Calculated properties

In<sub>5</sub>SbS<sub>4</sub>Te<sub>5</sub> (space group P3m1)
functional: r2SCAN+D3(BJ)
formation energy: -0.46 eV/atom

Sr<sub>2</sub>HgSn (space group Pm-3m)
functional: PET-OMAD-S (machine-learned potential)
formation energy: -0.63 eV/atom

bilayer Ruddlesden–Popper La<sub>3</sub>Co<sub>2</sub>O<sub>7</sub>
functional: DFT (r2SCAN)
formation energy: -2.77 eV/atom

Pd<sub>2</sub>B (space group P6<sub>3</sub>/mmc)
functional: r2SCAN-L
formation energy: -0.08 eV/atom

CaSc2CSn (space group P4/mmm)
functional: hybrid DFT (HSE06)
remark: doubtful: it includes the strain energy of another functional's geometry
formation energy: -0.67 eV/atom

URuAl<sub>5</sub> (space group P4/mmm)
functional: MACE-MPA-0 (machine-learned potential)
remark: not the ground state
formation energy: -0.35 eV/atom

RuNi3Pt2 (space group P3m1)
functional: DFT-PBEsol
formation energy: 0.09 eV/atom

Ag<sub>8</sub>In<sub>3</sub>Sn (space group R3m)
functional: DFT-PBEsol
formation energy: 0.02 eV/atom

BaCa<sub>3</sub>S<sub>4</sub> (space group Cmmm)
functional: BEEF-vdW
formation energy: -2.22 eV/atom

Pt<sub>5</sub>AgP (space group P4/mmm)
functional: DFT-PBEsol
formation energy: -0.20 eV/atom

NaBaCdBi (space group P4/nmm)
functional: hybrid DFT (HSE06)
formation energy: -0.43 eV/atom

Co<sub>8</sub>InGeAl<sub>6</sub> (space group Fmmm)
functional: optPBE-vdW
remark: doubtful: it includes the strain energy of another functional's geometry
formation energy: -0.38 eV/atom

ZrSHCl (space group R3m)
functional: PET-OMAD-S (machine-learned potential)
remark: doubtful: it includes the strain energy of another functional's geometry
formation energy: -1.41 eV/atom

BaPdSb (space group P6<sub>3</sub>/mmc)
functional: PET-OMat-S (machine-learned potential)
formation energy: -0.90 eV/atom

ZrGeO4 (space group I-4m2)
functional: SevenNet-l3i5+D3(BJ) (machine-learned potential)
formation energy: -2.40 eV/atom

Mo<sub>3</sub>S<sub>4</sub>Se<sub>2</sub> (space group Cm)
functional: r2SCAN+rVV10
remark: doubtful: it includes the strain energy of another functional's geometry
formation energy: -0.94 eV/atom

trigonal potassium hexachlororuthenate(IV) (K2RuCl6) (space group P-3m1)
functional: DFT (LDA)
remark: doubtful: it includes the strain energy of another functional's geometry
formation energy: -1.37 eV/atom

AuSn<sub>4</sub>P<sub>2</sub> (space group C2/m)
functional: SevenNet-0 (machine-learned potential)
formation energy: -0.08 eV/atom

RbCsSc2S4 (space group P-6m2)
functional: PET-MAD-S 1.6+D3(BJ) (machine-learned potential)
formation energy: -2.10 eV/atom

InSnSb (space group Cm)
functional: PET-MAD-S 1.6 (machine-learned potential)
formation energy: 0.03 eV/atom

kesterite Cu<sub>2</sub>HgSnS<sub>4</sub>
functional: DFT-PBEsol
formation energy: -0.35 eV/atom

WAu<sub>5</sub>Pd<sub>2</sub> (space group Fmmm)
functional: DFT (LDA)
remark: doubtful: it includes the strain energy of another functional's geometry
formation energy: 0.14 eV/atom

In<sub>5</sub>SbAs<sub>4</sub> (space group I4/mmm)
functional: r2SCAN-L
formation energy: -0.09 eV/atom

Al<sub>4</sub>B<sub>3</sub>P<sub>7</sub> (space group Imm2)
functional: PET-OMat-S (machine-learned potential)
formation energy: -0.34 eV/atom

Ta2Co3NiSi4 (space group C222)
functional: MS1
remark: doubtful: it includes the strain energy of another functional's geometry
formation energy: -0.39 eV/atom

Ti<sub>3</sub>MoIr<sub>2</sub> (space group P-3m1)
functional: BEEF-vdW
remark: doubtful: it includes the strain energy of another functional's geometry
formation energy: -0.74 eV/atom

PdNiSi (space group P4/nmm)
functional: TPSS
remark: doubtful: it includes the strain energy of another functional's geometry
formation energy: -0.68 eV/atom

TaTi3C2V2 (space group Pmm2)
functional: DFT (r2SCAN)
formation energy: 0.12 eV/atom

Ti4CoNi3Si4 (space group Pm)
functional: DFT-PBEsol
formation energy: -0.90 eV/atom

Hg2STe (space group Pmc21)
functional: DFT (r2SCAN)
formation energy: -0.17 eV/atom

Cs<sub>2</sub>K<sub>2</sub>CdAsP (space group R-3m), R-3m-ordered, unlike-pair fraction 100%
functional: DFT (r2SCAN)
formation energy: -0.50 eV/atom

GeSi5C2 (space group Pm)
functional: DFT-PBEsol
formation energy: 0.30 eV/atom